DFT results

compound, symmetry, system, theory, remark, result
β-Si3N4, -, "As on the N site, N site, CN = 3 (Si), d_avg = 1.74 Å, M = 0 μB (q = 0), 1 μB (q = -1)", DD-r2SCAN, one charge is never the lowest (negative U), (-1/0) level relative to the valence band maximum 5.77 eV; (-1/0) level's depth below the conduction band minimum 1.18 eV
CH2C(O)O/Cu(111), -, -, r2SCAN+rVV10//rev-vdW-DF2, the same calculation in rev-vdW-DF2 missed its lab check, "ΔE_form with CH4, H2O and H2 gases as the energy reference 3.00 eV"
bixbyite In2O3, Ia-3, "W on In's site, C2-symmetric In site, charge +3, no free-carrier scattering, 1e20 defects/cm³", r2SCAN + T-matrix and Boltzmann transport, this method missed its lab check on dopants that give free carriers; the defect's scattering is probably a little low, ⟨τph-def⁻¹⟩ at 0.5 THz 0.075 ns⁻¹; ⟨τph-def⁻¹⟩ at 1 THz 1.2 ns⁻¹; ⟨τph-def⁻¹⟩ at 1.5 THz 6.3 ns⁻¹; ⟨τph-def⁻¹⟩ at 2 THz 28 ns⁻¹; ⟨τph-def⁻¹⟩ at 3 THz 120 ns⁻¹; ⟨τph-def⁻¹⟩ at 4 THz 120 ns⁻¹
monoclinic HfO2, P21/c, "P on O's site, on the O site with 3 Hf neighbours at a mean 2.08 Å, net spin 0 μB at charge +3 and 1 μB at charge +2, in a metastable form at charge +3", DD-r2SCAN, "it has rearranged away from the named sites; one charge is never the lowest (negative U); one vibration describes it poorly; such barriers missed their lab check, and real ones can be far lower", "classical barrier for electron capture at charge state +3 (configuration-coordinate diagram) 1.72 eV; Marcus-theory energy barrier to electron capture, initial charge +3 0.20 eV"
C, Fd-3m, "in shear on (001) along [100], other stresses relaxed", r2SCAN meta-GGA, not checked against measurements; approximate; only a few wavevectors were tested, elastic-instability-limited theoretical strength (true stress) 128.5 GPa; shear strain (engineering) at the first loss of stability 28.2 %
rutile SnO2, P42/mnm, "Sc on Sn's site, charge -1, no free-carrier scattering, 1e20 defects/cm³", PBEsol (partly with r2SCAN force constants) + T-matrix and Boltzmann transport, the same calculation in r2SCAN missed its lab check on dopants that give free carriers; the defect's scattering is probably a little low, average rate of phonon scattering by defects at 1.5 THz from bond-stiffness changes alone 0.12 ns⁻¹; average rate of phonon scattering by defects at 2 THz from bond-stiffness changes alone 0.63 ns⁻¹; average rate of phonon scattering by defects at 3 THz from bond-stiffness changes alone 27 ns⁻¹; average rate of phonon scattering by defects at 4 THz from bond-stiffness changes alone 13 ns⁻¹; average rate of phonon scattering by defects at 6 THz from bond-stiffness changes alone 18 ns⁻¹; average rate of phonon scattering by defects at 8 THz from bond-stiffness changes alone 29 ns⁻¹
amorphous indium gallium zinc oxide with an atomic ratio of In:Ga:Zn = 4:2:3, -, "16 Ga atoms, quenched structure 1, no defects", r2SCAN meta-GGA, not checked against measurements; a learned potential made the glass, standard deviation of per-atom Ga 1s binding-energy shifts in the initial-state approximation 0.18 eV; most negative deviation of the initial-state gallium 1s binding energy from its mean -0.34 eV; highest initial-state Ga 1s binding energy minus the mean for the same atoms 0.27 eV
amorphous indium gallium zinc oxide with an atomic ratio of In:Ga:Zn = 2:1:1, -, "H atom (of a hydroxyl; nearest O at 0.976 and 2.28 Å; its O has Ga at 1.96 Å (which has 4 O), Ga at 2.20 Å (5 O), In at 2.37 Å (5 O)) at interstitial H (charge -1; as a hydroxyl; nearest metals Ga at 2.5 Å, Ga at 2.6 Å, In at 2.8 Å, Ga at 3.1 Å and Ga at 3.1 Å)", r2SCAN meta-GGA, "such values missed their lab check, which had only other elements; a learned potential made the glass; it may ionize in a larger cell; metals trap two of the electrons, and in HSE06 such forms are almost never as stable as charge +1; includes a lasting rearrangement of the glass", quadrupolar coupling C_Q(²H) 0.269 MHz; η (EFG) 0.01
α-AlF3(11-20), -, "reaction Al(acac)2* + F* + Hacac(g) → Al(acac)3* + HF(g) at a top Al atom (originally bonded to 5 F), 1.39 nm² cell", RPBE//r2SCAN+rVV10, not checked against measurements; a state may be metastable, energy change on ligand uptake 1.99 eV
orthorhombic ZrSi2, "Cmcm, No. 63", "fluorine displaced off-center from the silicon lattice site, 4c silicon site, first neighbor another silicon atom 2.39 Å away", LAK + defect scattering theory, not checked against measurements; another form has nearly the same energy, direction-averaged residual resistivity per atomic percent in the dilute limit 45.5 μΩ cm per at.%
"aqueous cleavage of the Si-Si bond of Si(OH)-Si at a corner of a ten-atom cage cut from silicon and capped with H, as on a (111) face (a cluster model of silicon) by F⁻", -, "associative attack at 1 molar etchant, with 3 more water molecules included explicitly", LC-ωPBE-D3(BJ)/SMD//B3LYP-D4, "this method missed its lab check; no saddle was found, so a constrained structure stands in for it", Gibbs free energy of TS2 (Si–Si bond cleavage) relative to the separated reactants at 25 °C 86.1 kJ/mol
amorphous SiO2 with 4.1 OH/nm², -, "reaction O-H* + MoO2Cl2 → O-MoO2Cl* + HCl at a full inhibitor layer of ethanol (bound by EtOH + OH* → C2H5O* + H2O; 3.4 per nm²), less one molecule per cell,, supercell area of 1.45 nm²", rev-vdW-DF2//r2SCAN+rVV10, not checked against measurements; one patch of a glass that a learned potential made; the slab has a lower form, "ΔE‡ relative to the separated reactants 0.12 eV; surface reaction barrier starting from the adsorbed state 0.67 eV; reaction energy to the adsorbed products, relative to the separated reactants -0.39 eV; E(separated products) − E(separated reactants) 0.00 eV"
the aqueous cleavage of the Si-O bond of Si(SiH3)3-OH (a cluster model of silicon) by HF2⁻, -, "3 further explicit waters, etchant at 1 mol/L, associative path", ωB97M-V/SMD//B3LYP-D4, this method missed its lab check, "electronic energy of the reactant complex relative to the isolated reactants -36.6 kJ/mol; relative electronic energy of TS1 (Si–F formation and 2 H transfers, separated reactants taken as zero) -13.3 kJ/mol; relative electronic energy of the adduct intermediate (separated reactants set to zero) -24.2 kJ/mol; ΔE(TS2, Si–O cleavage + H transfer) vs. separated reactants -22.2 kJ/mol; ΔEel(separated reactants → product complex) -65.5 kJ/mol"
tetragonal YCo2B2, "I4/mmm, No. 139", "(001)-oriented single crystal, current direction [100], completely diffuse boundary scattering at the surfaces", r2SCAN + a Boltzmann size-effect model, not checked against measurements; its bulk resistivity comes from a calculation that missed its lab check, thin-film resistivity at 295 K and 5 nm thickness 36.3 μΩ cm; thin-film resistivity at 295 K and 10 nm thickness 26.0 μΩ cm; thin-film resistivity at 295 K and 20 nm thickness 20.1 μΩ cm
hexagonal GaN, "P63mc, No. 186", "Ge_N at the (11-20) prismatic stacking fault, R = 1/2[1-101], q = -1", r2SCAN meta-GGA, -, Bader charge of Ge at the site nearest the fault plane -0.84 e; shortest interatomic distance from Ge at the site adjacent to the fault plane (closest site) 2.233 Å; germanium Bader net charge away from the fault (bulk-like site) -0.82 e; shortest bond length of Ge in the bulk-like region away from the fault 2.215 Å
"TiN(111), with a full layer of NH in the places of the next N", -, "band of the bend of NH bonded to three Ti (mixed with the skeletal bend at NH bonded to three Ti; the 3rd highest in wavenumber of 3 such; 17 modes per cell), simulation cell of 0.9 nm²", DFT (PBEsol), not checked against measurements; an idealized termination, IR intensity per cell with the field normal to the surface 0.1 km/mol
gaseous WHCl5⁻, -, "doublet, anion of: pentachlorohydridotungsten", ωB97X-D3(BJ), -, maximum Cl-W-H angle 158 °
otherwise hydrogen-terminated Si(001) 2x1 surface, -, "reaction Cl* + H* → HCl(g) (recombinative desorption; both atoms leave one Si atom) with both atoms from the first of two neighbouring top atoms that aren't dimerised (SiH-Cl and SiH-H), surface supercell of 2.36 nm²", ωB97M-V//r2SCAN+rVV10, r2SCAN+rVV10 missed its lab check on barriers, energy barrier 2.96 eV; ΔE‡_rev (adsorbed products) 0.59 eV
bare RuAl (110) substrate, -, "C atom (bonded to 3 H and Al) of intact adsorbed AlMe3, adsorbate coverage of 1.00 per nm²", RPBE ΔSCF on r2SCAN+rVV10 geometries, "its lab check passed, but had no case like this", binding energy Eb of the carbon 1s level with respect to the Fermi energy after calibration to one experimental line 283.25 eV
Si27C18O45H54 supercell representing low-k OSG (SiCOH) with 2 terminal methyls per 3 Si, -, "reaction Si-O + H2 → Si-H + H-O of one molecule with one Si-O bond, one site selected for low final-state energy, d(Si–O) = 1.63 Å, ∠Si–O–Si = 140°, attacked Si with 3 O and 1 C neighbors, leaving O with 2 Si", transition-state theory on r2SCAN+rVV10, not checked against measurements; the glass is a bond-switching model; no tunnelling or back reaction, "log10 of the pre-exponential factor in s⁻¹ at 900 °C, including the zero-point contribution 9.1"
hexagonal LaPdCd, "P-62m, No. 189", crystal structure from r2SCAN, r2SCAN with spin–orbit coupling + Boltzmann transport with a constant mean free path, the same calculation in r2SCAN missed its lab check, apparent carrier concentration from the magnitude of the mean Hall coefficient at 295 K 7.44 ×10²² cm⁻³; Hall mobility μH at 295 K per nanometer of mean free path 0.463 cm2/V·s
amorphous InGaZnO4, -, "O atom (bonded to 2 In, 1 Ga and 1 Zn; to 2 In and 2 Ga without the defect; 2.80 Å from the defect) at an O vacancy holding one H (charge -1; as H on metal; the missing O was bonded to 1 In and 2 Ga; nearest metals Ga at 1.5 Å, Zn at 1.6 Å, Zn at 2.3 Å, Ga at 2.5 Å and Ga at 3.0 Å)", r2SCAN meta-GGA, "such values missed their lab check; a learned potential made the glass; metals trap two of the electrons, and in HSE06 such forms are almost never as stable as charge +1", ¹⁷O C_Q 3.75 MHz; η (EFG) 0.67
coherent Rh(111)/Ru(0001) interface doped with Si, -, "interfacial solute density of one atom per 0.75 nm², 1:1 surface cells in coincidence at 0°, ruthenium layer strained by -0.6% and -0.6%", r2SCAN meta-GGA, "not checked against measurements; an idealized interface, with no sites tried inside the Ru; the host has moments that may be an artifact; the conductor would break within itself first", solute segregation energy to the free Rh fracture surface relative to a substitutional site in bulk Rh (negative if bound) -0.55 eV
clean Ru(0001), -, "tetrakis(dimethylamido)titanium adsorbed on a full inhibitor layer of acetylacetone (enol) (bound by Hacac → C5H7O2* + ½ H2; 2.5 per nm²), less one molecule per cell,, cell footprint 1.57 nm², gas pressure set to 10 Pa", transition-state theory on r2SCAN+rVV10, not checked against measurements; with estimated vibrations, "log10 of the equilibrium fractional coverage by the intact molecule at 250 °C, ignoring reactions -6.2"
oxygen vacancy with incorporated nitrogen near the interface between amorphous Al2O3 and the amorphous InGa3Zn2O8 beneath it, -, "in the amorphous InGa3Zn2O8, 2.6 Å away from interface 1", HSE06 hybrid DFT, one site in one model; shallow levels aren't counted; includes a wider rearrangement of the stack, equilibrium charge state for EF = E_VBM of a-InGa3Zn2O8 2 e; equilibrium charge state at EF = EC in a-InGa3Zn2O8 -1 e
*SiH2Cl → *SiH2 + *Cl on the Co/Si-terminated CoSi(100) facet, -, -, rev-vdW-DF2, this method missed its lab check; the top lies below the separated reactants or products, forward activation barrier from the adsorbed reactant 0.11 eV
Co(Me-amd)2 adsorbed on Al/Co-terminated CoAl(110), -, "Me-amd: N,N'-dimethylacetamidinate", r2SCAN+rVV10//rev-vdW-DF2, "the same calculation in rev-vdW-DF2 missed its lab check; may be bound too weakly, as this method favours another spin; the slab's lower magnetic state isn't used", "E_ads (negative if bound) -3.92 eV; formation energy referenced to solid Co and gas-phase CH4, NH3 and H2 7.92 eV"
amorphous indium gallium zinc oxide with an atomic ratio of In:Ga:Zn = 1:1:4, -, "O atom (bonded to 4 Zn; 3.73 Å from the defect) at interstitial H (charge -1; as a hydroxyl; nearest metals Zn at 2.5 Å, Zn at 2.5 Å, Zn at 2.5 Å, Zn at 2.6 Å and Zn at 3.1 Å)", LAK on r2SCAN geometries, "such values missed their lab check; a learned potential made the glass; metals trap two of the electrons, and in HSE06 such forms are almost never as stable as charge +1", ¹⁷O C_Q 2.27 MHz
"pyridine adsorbed on bare NiSi(010), in the setting Pnma, whose b is the shortest axis", -, "coverage 0.89 per nm², intact", r2SCAN+rVV10, "not checked against measurements; the thin slab distorts; the surface is metastable, as it has a lower form", adsorption energy E_ads (negative = exothermic) -2.24 eV
bare Cu(111) vs. a-SiO2 (4.1 OH/nm²), -, "initial uptake of TiBr4 with no inhibitor, P_prec = 10 Pa", transition-state theory on rev-vdW-DF2//r2SCAN+rVV10 (no better than guessing on published processes), "this method missed its lab check on sticking probabilities; first steps on ideal surfaces, not a film's selectivity; one patch of a glass that a learned potential made; the limits are for a further step that takes 1 s or no time; the reference surface relaxed to a lower form; the slab has a lower form; this approach missed its lab check on selectivity; uptake on Cu(111) is rough; uptake on SiO2 is rough", "lower limit of log10 of the uptake-rate ratio Cu(111)/SiO2 at 250 °C -0.4; lower limit of log10 of the uptake-rate ratio Cu(111)/SiO2 at 400 °C -2.9; lower limit of log10 of the uptake-rate ratio Cu(111)/SiO2 at 550 °C -4.4; upper bound on log10 of the uptake-rate ratio, Cu(111) to SiO2, at 250 °C 4.0; upper bound on log10 of the uptake-rate ratio, Cu(111) to SiO2, at 400 °C 4.2; upper bound on log10 of the uptake-rate ratio, Cu(111) to SiO2, at 550 °C 4.2"
reaction Si(OH)2(NH2)(OSiH3) + H3PO4 → Si(OH)2(NH2)(OP(O)(OH)2) + SiH3(OH) in aqueous solution, -, "purely implicit solvation in pure water, undissociated molecules at 1 M", ωB97M-V/C-PCM//B3LYP-D4, checked against only a few measurements, reaction free energy at 25 °C 10.0 kJ/mol
"bare CoSi2(111), ending in a Si-Co-Si trilayer", -, "surface Si atom (bonded to 3 Co and 3 Si, and to F of the adsorbate; 0.1 Å below the adsorbate-free surface's top heavy atom; one of 2 alike) beside reacted NF3 (split into N (on Co and Si) and 3 × F (on Si)), coverage 0.91 per nm²", r2SCAN ΔSCF on r2SCAN+rVV10 geometries, "its lab check passed, but had no case like this; other products may be lower", "binding energy Eb of the silicon 2p3/2 level with respect to the Fermi energy after calibration to one experimental line 99.92 eV; XPS chemical shift of Si 2p3/2 from the substrate component 0.53 eV; Si 2p3/2 initial-state shift vs. the substrate line 0.36 eV; Si 2p3/2 XPS shift due to final-state effects, measured from the substrate's own peak 0.17 eV"